Computed values

wurtzite Al0.67Sc0.33N with La on 8.33% of the cation sites, stress-free, one quasi-random Al28Sc16La4N48 cell, single domain | r²SCAN (remark: not checked against measurements) | elastic stiffness coefficient c11 (Voigt notation): 254 GPa | elastic stiffness coefficient c12 (Voigt notation): 135 GPa | elastic stiffness coefficient c13 (Voigt notation): 118 GPa | elastic stiffness coefficient c33 (Voigt notation): 213 GPa | elastic stiffness coefficient c44 (Voigt notation): 81 GPa
(Ca, Si)-codoped w-AlN with Ca on 8.33% and Si on 8.33% of cation sites, (0001) film at -3% biaxial strain, one quasi-random Al40Ca4Si4N48 cell, single domain | GGA-PBEsol (remark: not checked against measurements) | elastic stiffness coefficient c11 (Voigt notation): 375 GPa | elastic stiffness coefficient c12 (Voigt notation): 163 GPa | elastic stiffness coefficient c13 (Voigt notation): 115 GPa | elastic stiffness coefficient c33 (Voigt notation): 381 GPa | elastic stiffness coefficient c44 (Voigt notation): 80 GPa
polar orthorhombic (Pca21) HfO2, (001) film at -1% biaxial strain, single domain, axis 1 the long one and 3 along the polarization as counted from fluorite | r²SCAN+rVV10 (remark: not checked against measurements) | elastic stiffness coefficient c11 (Voigt notation): 455 GPa | elastic stiffness coefficient c22 (Voigt notation): 427 GPa | elastic stiffness coefficient c33 (Voigt notation): 425 GPa | elastic stiffness coefficient c23 (Voigt notation): 146 GPa | elastic stiffness coefficient c13 (Voigt notation): 136 GPa | elastic stiffness coefficient c12 (Voigt notation): 186 GPa
Gd-doped polar orthorhombic HfO2 (Pca2₁) with Gd on 6.25% of cation sites and charge-compensating vacancies on 1.56% of O sites, (001) film at -2% biaxial strain, one quasi-random Hf30Gd2O63 cell, single domain, axis 1 the long one and 3 along the polarization as counted from fluorite | GGA-PBEsol (remark: not checked against measurements) | elastic stiffness coefficient c11 (Voigt notation): 427 GPa | elastic stiffness coefficient c22 (Voigt notation): 383 GPa | elastic stiffness coefficient c33 (Voigt notation): 404 GPa | elastic stiffness coefficient c23 (Voigt notation): 144 GPa | elastic stiffness coefficient c13 (Voigt notation): 141 GPa | elastic stiffness coefficient c12 (Voigt notation): 191 GPa
w-AlN:(Be,O) with Be substituting 4.17% of cations and O substituting 4.17% of anions, stress-free, one quasi-random Al46Be2N46O2 cell, single domain | DFT-LDA (remark: not checked against measurements) | elastic stiffness coefficient c11 (Voigt notation): 379 GPa | elastic stiffness coefficient c12 (Voigt notation): 135 GPa | elastic stiffness coefficient c13 (Voigt notation): 109 GPa | elastic stiffness coefficient c33 (Voigt notation): 365 GPa | elastic stiffness coefficient c44 (Voigt notation): 113 GPa
Yb-doped polar orthorhombic HfO2 (Pca2₁) with Yb on 12.5% of cation sites and charge-compensating vacancies on 3.12% of O sites, stress-free, one quasi-random Hf28Yb4O62 cell, single domain, axis 1 the long one and 3 along the polarization as counted from fluorite | HSE (remark: not checked against measurements) | elastic stiffness coefficient c11 (Voigt notation): 335 GPa | elastic stiffness coefficient c22 (Voigt notation): 394 GPa | elastic stiffness coefficient c33 (Voigt notation): 397 GPa | elastic stiffness coefficient c23 (Voigt notation): 131 GPa | elastic stiffness coefficient c13 (Voigt notation): 104 GPa | elastic stiffness coefficient c12 (Voigt notation): 137 GPa
lanthanum-doped wurtzite GaN (4.17% of cation sites), stress-free, one quasi-random Ga46La2N48 cell, single domain | r²SCAN (remark: not checked against measurements) | elastic stiffness coefficient c11 (Voigt notation): 330 GPa | elastic stiffness coefficient c12 (Voigt notation): 129 GPa | elastic stiffness coefficient c13 (Voigt notation): 99 GPa | elastic stiffness coefficient c33 (Voigt notation): 363 GPa | elastic stiffness coefficient c44 (Voigt notation): 88 GPa
boron-doped wurtzite Al0.67Sc0.33N (16.7% of cation sites), (0001) film at +3% biaxial strain, one quasi-random Al24Sc16B8N48 cell, single domain | r²SCAN+rVV10 (remark: not checked against measurements) | elastic stiffness coefficient c11 (Voigt notation): 242 GPa | elastic stiffness coefficient c12 (Voigt notation): 119 GPa | elastic stiffness coefficient c13 (Voigt notation): 117 GPa | elastic stiffness coefficient c33 (Voigt notation): 161 GPa | elastic stiffness coefficient c44 (Voigt notation): 111 GPa
Sc-doped polar orthorhombic Hf0.5Zr0.5O2 (Pca2₁) with Sc on 12.5% of cation sites and charge-compensating vacancies on 3.12% of O sites, (001) film at -2% biaxial strain, one quasi-random Hf14Zr14Sc4O62 cell, single domain, axis 1 the long one and 3 along the polarization as counted from fluorite | r²SCAN+rVV10 (remark: not checked against measurements; the polar phase is strongly distorted) | elastic stiffness coefficient c11 (Voigt notation): 388 GPa | elastic stiffness coefficient c22 (Voigt notation): 433 GPa | elastic stiffness coefficient c33 (Voigt notation): 444 GPa | elastic stiffness coefficient c23 (Voigt notation): 162 GPa | elastic stiffness coefficient c13 (Voigt notation): 117 GPa | elastic stiffness coefficient c12 (Voigt notation): 194 GPa
polar o-HfO2 (Pca2_1) with a cation sublattice that is 12.5% V and 3.12% vacant, the vacancies compensating the V, stress-free, one quasi-random Hf27V4O64 cell, single domain, axis 1 the long one and 3 along the polarization as counted from fluorite | GGA-PBEsol (remark: not checked against measurements) | elastic stiffness coefficient c11 (Voigt notation): 265 GPa | elastic stiffness coefficient c22 (Voigt notation): 331 GPa | elastic stiffness coefficient c33 (Voigt notation): 324 GPa | elastic stiffness coefficient c23 (Voigt notation): 117 GPa | elastic stiffness coefficient c13 (Voigt notation): 78 GPa | elastic stiffness coefficient c12 (Voigt notation): 112 GPa
scandium-doped wurtzite GaN (8.33% of cation sites), (0001) film at +3% biaxial strain, one quasi-random Ga44Sc4N48 cell, single domain | r²SCAN (remark: not checked against measurements) | elastic stiffness coefficient c11 (Voigt notation): 290 GPa | elastic stiffness coefficient c12 (Voigt notation): 94 GPa | elastic stiffness coefficient c13 (Voigt notation): 92 GPa | elastic stiffness coefficient c33 (Voigt notation): 291 GPa | elastic stiffness coefficient c44 (Voigt notation): 97 GPa
Pca2_1 HfO2:(Gd,Si) with 12.5% Gd and 6.25% Si on the cation sublattice and 3.12% charge-compensating V_O on the O sublattice, stress-free, one quasi-random Hf26Gd4Si2O62 cell, single domain, axis 1 the long one and 3 along the polarization as counted from fluorite | GGA-PBEsol (remark: not checked against measurements; the polar phase is strongly distorted) | elastic stiffness coefficient c11 (Voigt notation): 110 GPa | elastic stiffness coefficient c22 (Voigt notation): 264 GPa | elastic stiffness coefficient c33 (Voigt notation): 204 GPa | elastic stiffness coefficient c23 (Voigt notation): 15 GPa | elastic stiffness coefficient c13 (Voigt notation): -38 GPa | elastic stiffness coefficient c12 (Voigt notation): -5 GPa